DFT results

Formula  Space group  System  Theory  Remark  Result
Mn2FeGa  F-43m  (110) surface, 6.0 Å film  PBEsol  doubtful  DOS within ~0.2 eV of E_F 1.000 states/eV per atom; near-E_F spin polarization -23.34 %
IrPdZnSn (100)  I-4m2  8.3 Å slab  r²SCAN+SOC  doubtful  DOS within ~0.2 eV of E_F 0.451 states/eV per atom
SrPtSb (11-20)  P-6m2  11.3 Å slab  HSE06  -  DOS within ~0.2 eV of E_F 0.347 states/eV per atom
CrIrGa2  Fm-3m  (110) surface, 4.3 Å film  PBEsol  -  DOS within ~0.2 eV of E_F 0.678 states/eV per atom; near-E_F spin polarization 17.91 %; maximum local spin moment 3.446 μ_B